{"formula": "orthorhombic KNa₂AgO₂", "sg": "No. 58", "xc": "r2SCAN", "calculated energy gap [eV]": 2.2}
{"formula": "Sr2Zn5Si3", "sg": "P4mm", "xc": "r2SCAN", "ωp [eV]": 4.03, "rms electron group velocity at EF [×10⁵ m/s]": 6.92, "ρ·λ [×10⁻¹⁶ Ω m²]": 22.6, "minimum plasma frequency [eV]": 2.12, "largest principal plasma frequency [eV]": 4.70, "ρλ along the most favorable axis [×10⁻¹⁶ Ω m²]": 17.1}
{"formula": "monoclinic Li₂Sc₂HfS₆", "sg": "No. 12", "xc": "r2SCAN", "electron density-of-states effective mass [m0]": 1.6, "electron effective density of states (Nc) at room temperature [cm^-3]": 5.1e+19, "gap to the next-higher conduction band [eV]": 0.35, "valence-band hole effective mass [m0]": 0.71, "hole DOS effective mass [m0]": 1.7, "valence band effective density of states Nv at room temperature [cm^-3]": 5.3e+19}
{"formula": "monoclinic AuSbS₂", "sg": "No. 15", "xc": "r2SCAN+rVV10", "Pugh ratio (K/G)": 2.15, "speed of sound (longitudinal) [km s⁻¹]": 2.11, "transverse wave speed cT [km s⁻¹]": 1.13, "average speed of sound [km s⁻¹]": 1.26, "ΘD [K]": 129, "minimum lattice contribution to the thermal conductivity [W/m·K]": 0.28}
{"formula": "B2 SmTl", "xc": "r2SCAN", "shortest Sm–Tl distance [Å]": 3.32}
{"formula": "tetragonal CoNi₄Zn₃", "sg": "No. 123", "xc": "r2SCAN", "electric field gradient Vzz at Co [×10²¹ V/m²]": 3.65, "η of the EFG at Co": 0.00, "magnitude of CQ(Co) [MHz]": 37.0, "highest Co NQR frequency [MHz]": 7.93}
{"formula": "orthorhombic Ba₂YCu₃O₆F", "sg": "No. 47", "xc": "HSE06", "magnitude of the largest Cu magnetic moment within atomic spheres [Bohr magnetons]": 0.68}
{"formula": "InSnBi2", "sg": "P4/mmm", "xc": "r2SCAN+rVV10", "reflectivity (450 nm) [%]": 81, "reflectivity (550 nm) [%]": 77, "reflectivity (633 nm) [%]": 80, "reflectivity (650 nm) [%]": 81}
{"formula": "triclinic C₁₀H₁₁N₃OS", "sg": "No. 2", "xc": "r2SCAN+rVV10", "shortest C–H distance [Å]": 1.08, "shortest C–N distance [Å]": 1.30, "shortest C–O distance [Å]": 1.35, "shortest C–S distance [Å]": 1.65}
{"formula": "hexagonal LaCo₆Ge₆", "sg": "No. 191", "xc": "r2SCAN", "slope of ln(magnetic moment) vs. ln(volume)": 5.13, "bulk modulus (K) [GPa]": 123}
{"formula": "monoclinic Na₂PbPuCl₈", "sg": "No. 10", "xc": "r2SCAN+U", "per-atom electron population of the occupied Cl(3p) states": 5.4, "VBM-referenced center of mass of the occupied Cl 3p partial DOS [eV]": -2.23}
{"formula": "trigonal MoOF", "sg": "No. 156", "xc": "r2SCAN+U+rVV10", "average net Bader charge per Mo atom [e]": 1.99, "average net Bader charge per O atom [e]": -1.21, "average net Bader charge per F atom [e]": -0.77}
{"formula": "monoclinic La₄IrAsSe₂", "sg": "No. 10", "xc": "r2SCAN+rVV10", "unscreened intraband plasma energy [eV]": 2.18, "minimum Drude plasma frequency over polarization directions [eV]": 1.83, "first (lowest) plasmon energy [eV]": 11.59, "solar absorptance of an opaque sample [%]": 67, "visible light transmittance of a 10 nm film [%]": 48, "spectral extent of optical hyperbolicity [eV]": 0.13}
{"formula": "monoclinic Lu(NO₃)(OH)₂", "sg": "No. 4", "xc": "HSE06", "calculated energy gap [eV]": 5.6}
{"formula": "orthorhombic TaMnFe", "sg": "No. 74", "xc": "r2SCAN", "ωp [eV]": 3.36, "rms electron group velocity at EF [×10⁵ m/s]": 3.43, "ρ·λ [×10⁻¹⁶ Ω m²]": 15.7, "minimum plasma frequency [eV]": 3.09, "largest principal plasma frequency [eV]": 3.63, "ρλ along the most favorable axis [×10⁻¹⁶ Ω m²]": 13.6}
{"formula": "cubic CaCu₄In", "sg": "No. 216", "xc": "r2SCAN", "unscreened intraband plasma energy [eV]": 5.07, "first (lowest) plasmon energy [eV]": 9.76, "−ε1/ε2 at 633 nm": 0.27, "solar absorptance of an opaque sample [%]": 39, "visible light transmittance of a 10 nm film [%]": 18, "mean imaginary dielectric constant ε₂ due to interband transitions at wavelengths of 800 to 2500 nm": 14}
{"formula": "cubic Ba₂Sr₆RhIr", "sg": "No. 225", "xc": "r2SCAN", "N(EF) with SOC [per eV per atom]": 0.48}
{"formula": "monoclinic Ti₂W₂C₃", "sg": "No. 12", "xc": "r2SCAN", "stiffness matrix element C11 [GPa]": 446, "stiffness matrix element C12 [GPa]": 167, "stiffness matrix element C13 [GPa]": 178, "stiffness matrix element C22 [GPa]": 453, "stiffness matrix element C23 [GPa]": 122, "stiffness matrix element C33 [GPa]": 580}
{"formula": "cubic Cu₃CrS₄", "sg": "No. 215", "xc": "r2SCAN", "Im ε_inter at ħω = 3 eV": 5.8, "Im ε_inter at ħω = 5 eV": 3.3}
{"formula": "orthorhombic La₃Pt₂Zn₂Si₄", "sg": "No. 71", "xc": "r2SCAN", "ρ × λ (worst axis) [×10⁻¹⁶ Ω m²]": 49.0}
{"formula": "C12H16N2O2S", "sg": "P-1", "xc": "r2SCAN+rVV10", "energy separation ΔE to the next valence band [eV]": 0.04}
{"formula": "cubic Y₈Pd₂₄Al", "sg": "No. 221", "xc": "r2SCAN", "Im ε_inter at ħω = 3 eV": 18, "Im ε_inter at ħω = 5 eV": 7.6}
{"formula": "Yb(SeO3)Cl", "sg": "Pnma", "xc": "r2SCAN shifted to the HSE06 gap", "refractive index for 589 nm light polarised parallel to the a-axis": 1.73, "real part of the refractive index for E ∥ b at 589 nm": 1.75, "nc(589 nm)": 1.81}
{"formula": "rhombohedral SrNi₂In", "sg": "No. 166", "xc": "r2SCAN", "cell volume per atom [Å³ per atom]": 22}